Computed values

r²SCAN+rVV10 predicts that the point defect Va_O^0 in HgMnO3 in R-3, no. 148 (vs. pure elements, 40 atoms/cell) has an E_form of 2.3 eV.
MACE-MPA-0 (machine-learned potential) predicts that the point defect Sn_Al (site 3 of 3) in ScAlN2 in C2/m, no. 12 (1/8 substitution) has a substitutional energy of 3.4 eV.
LDA gives Sn2GeBr6 in P-31m, no. 162 an E_form of -1.0 eV/atom.
PBEsol gives the (010) facet of InGaBP3 in Cm, no. 8 (9.1 Å thick film) a surface energy of 0.7 J/m^2.
PBEsol predicts that the (001) surface of BeTl2GeTe4 in I-42m (13.1 Å film) (remark: doubtful: the gap is so narrow that the bands may be crossed or inverted) has a calculated bandgap of 0.1 eV.
HSE12s gives the (10-10) facet of Y6RuSb2 in P-62m, no. 189 (21.1 Å thick film) a work function φ of 2.9 eV.
rMS-RPBEl gives a neutral La vacancy (site 1 of 5) in MgLa14Bi in P4/mmm (32-atom cell, from the pure elements) (remark: doubtful: it includes the strain energy of another functional's geometry) an E_form of 1.3 eV.
r2SCAN predicts that Ni substituting for Si in Ru2Si in Pnma (1 in 8) has a lattice parameter along the a axis of 5.216 Å, a lattice parameter b of 4.005 Å, a lattice parameter c of 7.431 Å, a mean dopant-site bond length (CN = 10) of 2.566 Å and a volume change per atom of -0.360 %.
PBEsol predicts that the (11-20) facet of RhCo3Pt in R3m, no. 160 (6.5 Å thick film) has a work function φ of 4.7 eV.
HISS gives the (100) facet of RuPtNi2 in I-4m2, no. 119 (3.6 Å thick film) a calculated bandgap of 0.0 eV.
PET-MAD-S 1.6 (machine-learned potential) gives the (010) facet of La3Bi7 in Cmmm, no. 65 (13.1 Å thick film) a surface energy of 0.5 J/m^2.
r²SCAN+D3(BJ)-ATM gives titanium in P6/mmm, no. 191 a DOS within ~0.4 eV of EF of 1.014 states/eV per atom.
HSE06 predicts that a neutral Zr vacancy in Mg2ZrRh in C2/m (32-atom cell, from the pure elements) (remark: doubtful: it includes the strain energy of another functional's geometry) has an E_form of 2.3 eV.
r2SCAN predicts that AgGa2Se4 in I-4, no. 82 (remark: doubtful: it relaxed to a cell whose proportions differ from the given one's by over 8%) has a DOS within ~0.4 eV of EF of 0.600 states/eV per atom.
PBEsol gives CoGa2 in I4/mmm, no. 139 a K0 of 131 GPa.
HSE12s gives the (010) surface of ScBi3O6 in P21/c (9.2 Å film) an E_vac − E_CBM of 2.8 eV.
r2SCAN gives the (0001) facet of CrPt3 in P63/mmc, no. 194 (6.7 Å thick film) a net spin moment of 0.9 μB/atom.
r²SCAN+rVV10 gives the (100) facet of Ba2MnB2O6 in C2/m, no. 12 (12.5 Å thick film) (remark: not the ground state) an ionisation energy of 2.7 eV.
PBEsol gives Al2InGaN4 in I-4, no. 82 a calculated bandgap of 2.0 eV.
r2SCAN predicts that BaCaAg2As2 in P-3m1 has an E_form of -0.9 eV/atom.
OFR2 gives HfSc5Rh4In6 in Amm2 a DOS within ~0.4 eV of EF of 0.590 states/eV per atom.
HSE06 predicts that the point defect Ir_Pt in YPt2B in P3212, no. 153 (1/18 substitution) (remark: doubtful: it includes the strain energy of another functional's geometry) has a substitutional energy of 0.5 eV.
r2SCAN predicts that the point defect Al_Co in CoPd3Si4 in Pm, no. 6 (1/4 substitution) has a lattice parameter along the a axis of 5.486 Å, a lattice parameter b of 3.403 Å, a lattice parameter c of 6.077 Å, a mean dopant-site bond length (CN = 6) of 2.571 Å and a volume change per atom of 2.047 %.
r2SCAN predicts that the point defect Ru_Nb^0 (next to 4 Nb and 4 Ru) in Nb3Ru in P4/mmm, no. 123 (cell size N_atoms = 32) has a DOS within ~0.4 eV of EF of 0.656 states/eV per atom.